Simulation summary

According to harmonic transition-state theory on RPBE//rev-vdW-DF2, the reaction BBB* → B2* + B* on Si-terminated CoSi2(111) (remark: the saddle has no imaginary mode on a rigid slab; the surface itself rearranges; a lower path, on which other bonds change too, may exist) has a log10 of the reverse rate coefficient in s⁻¹ per surface site at 300 °C, for unit coverages of the reacting species of 2.0.
According to harmonic transition-state theory on r2SCAN+rVV10//rev-vdW-DF2, the reaction MoH((CH3)3CN)2Cl* → Mo((CH3)3CN)2Cl* + H* on Mo(110) (remark: the same calculation in rev-vdW-DF2 missed its lab check on barriers) has a log10 of the reverse rate coefficient in s⁻¹ per surface site at 300 °C, for unit coverages of the reacting species of 11.9.
According to harmonic transition-state theory on rev-vdW-DF2, the reaction Si3H8* + Cl* → SiH3SiH2SiH2* + HCl* on Si-terminated ZrSi2(021) (axes c < a < b) (remark: this method missed its lab check on barriers; probably too high; only an estimate, as no saddle converged; further bonds break past the saddle) has a log10 of the reverse rate coefficient in s⁻¹ per surface site at 300 °C, for unit coverages of the reacting species of 12.2.
At the harmonic transition-state theory on RPBE//rev-vdW-DF2 level, the reaction SiHF* → SiF* + H* on Si-terminated TaSi2(10-12) shows a log10 of the reverse rate coefficient in s⁻¹ per surface site at 300 °C, for unit coverages of the reacting species of 11.0.
At the harmonic transition-state theory on rev-vdW-DF2 level, the reaction SiCl3N(C(CH3)(NCH(CH3)2))(CH(CH3)2)* → SiCl2N(C(CH3)(NCH(CH3)2))(CH(CH3)2)* + Cl* on Ni/Si-terminated NiSi(111) (remark: this method missed its lab check on barriers) shows a log10 of the reverse rate coefficient in s⁻¹ per surface site at 300 °C, for unit coverages of the reacting species of -7.6 and a common logarithm of the reaction probability per molecule striking the surface from the gas at 300 °C of -3.7.
According to harmonic transition-state theory on rev-vdW-DF2, the reaction Al(CH3)2(Cp)* → Al(CH3)2* + (Cp)* on Al/Ni-terminated NiAl(110) (remark: this method missed its lab check on barriers; no saddle was found on the path) has a log10 of the reverse rate coefficient in s⁻¹ per surface site at 300 °C, for unit coverages of the reacting species of 10.0 and a common logarithm of the reaction probability per molecule striking the surface from the gas at 300 °C of 0.0.
At the harmonic transition-state theory on r2SCAN+rVV10//rev-vdW-DF2 level, the reaction Al(C2H5)2* + RuCl4* → Al(C2H5)2Cl* + RuCl3* on Al-terminated RuAl(100) (remark: the same calculation in rev-vdW-DF2 missed its lab check on barriers; a bond is so stretched that an adsorbate may be little more than its pieces) shows a log10 of the reverse rate coefficient in s⁻¹ per surface site at 300 °C, for unit coverages of the reacting species of 3.9.
According to harmonic transition-state theory on rev-vdW-DF2, hfac ligand transfer from BH₂OC(CF₃)(CHC(CF₃)(O))* to the Rh(111) surface to give BH₂* (hfac: hexafluoroacetylacetonate) (remark: this method missed its lab check on barriers; the barrier may be far too high, as the path may not begin at the reactant's lowest pose) has a log10 of the reverse rate coefficient in s⁻¹ per surface site at 300 °C, for unit coverages of the reacting species of 8.0 and a common logarithm of the reaction probability per molecule striking the surface from the gas at 300 °C of 0.0.
According to harmonic transition-state theory on RPBE//rev-vdW-DF2, the reaction AlH2(Me-amd)* → AlH(Me-amd)* + H* on Al/Co-terminated CoAl(110) (Me-amd: N,N'-dimethylacetamidinate) has a log10 of the reverse rate coefficient in s⁻¹ per surface site at 300 °C, for unit coverages of the reacting species of 11.9 and a common logarithm of the reaction probability per molecule striking the surface from the gas at 300 °C of 0.0.
At the harmonic transition-state theory on rev-vdW-DF2 level, the reaction WBr₅* + Si* → WBr₄* + SiBr* on Si-terminated tetragonal WSi₂(112) (remark: this method missed its lab check on barriers; the surface itself rearranges; further bonds break past the saddle) shows a log10 of the reverse rate coefficient in s⁻¹ per surface site at 300 °C, for unit coverages of the reacting species of 4.2.
According to harmonic transition-state theory on RPBE//rev-vdW-DF2, the splitting of surface-bound HCN into surface-bound CH and one nitrogen adatom on the silicon/titanium-terminated (131) face of C54 TiSi₂ (a-axis shortest, c-axis longest) has a log10 of the reverse rate coefficient in s⁻¹ per surface site at 300 °C, for unit coverages of the reacting species of -2.1 and a common logarithm of the reaction probability per molecule striking the surface from the gas at 300 °C of 0.0.
At the harmonic transition-state theory on r2SCAN+rVV10//rev-vdW-DF2 level, SiH₄* decomposition to SiH₃* and H* on the (0001) face of ruthenium carrying 2.5 acetylacetonate groups per square nanometer (1.59 nm² cell, acac: acetylacetonate) (remark: the same calculation in rev-vdW-DF2 missed its lab check on clean surfaces' barriers; may be too fast, as any rise to the separated fragments isn't counted) shows a log10 of the reverse rate coefficient in s⁻¹ per surface site at 300 °C, for unit coverages of the reacting species of 9.4.
According to harmonic transition-state theory on r2SCAN+rVV10//rev-vdW-DF2, TiCpCl3 dechlorination (TiCpCl3* + AlI₃* → TiCpCl2* + AlClI₃*) on the Al termination of γ-TiAl(110) (remark: the same calculation in rev-vdW-DF2 missed its lab check on barriers; a bond is so stretched that an adsorbate may be little more than its pieces; the energy of spin polarization is rev-vdW-DF2's; the surface itself rearranges; the program warned about an electronic state; close to its periodic image, so may depend on the cell's size; only an estimate, as no saddle converged; the slab's lower magnetic state isn't used; a reactant or product has no intact minimum; further bonds break past the saddle) has a log10 of the reverse rate coefficient in s⁻¹ per surface site at 300 °C, for unit coverages of the reacting species of 6.9.
According to harmonic transition-state theory on r2SCAN+rVV10//rev-vdW-DF2, the fragmentation of surface-bound Mo(HF)NF₅ into surface-bound MoNF₅ and HF on the (001) face of beta-Mo₂N terminated by molybdenum and nitrogen (remark: the same calculation in rev-vdW-DF2 missed its lab check on barriers; may include the slab's own magnetism; no saddle, as the path falls straight to the products; a reactant or product has no intact minimum) has a log10 of the reverse rate coefficient in s⁻¹ per surface site at 300 °C, for unit coverages of the reacting species of 9.8.
At the harmonic transition-state theory on r2SCAN+rVV10//rev-vdW-DF2 level, bond scission in PF₃* yielding PF₂* + F* on hexagonal MoSi₂(101̄1) terminated by Si atoms (remark: the same calculation in rev-vdW-DF2 missed its lab check on barriers; the surface itself rearranges) shows a log10 of the reverse rate coefficient in s⁻¹ per surface site at 300 °C, for unit coverages of the reacting species of 1.1.
According to harmonic transition-state theory on RPBE//rev-vdW-DF2, breakdown of Ir(CH₂CHCH₂)₃ already adsorbed on Al/Ir-terminated IrAl(110) into Ir(CH₂CHCH₂)₂* and CH₂CHCH₂* (remark: a bond is so stretched that an adsorbate may be little more than its pieces; only an estimate, as no saddle converged) has a log10 of the reverse rate coefficient in s⁻¹ per surface site at 300 °C, for unit coverages of the reacting species of -10.5.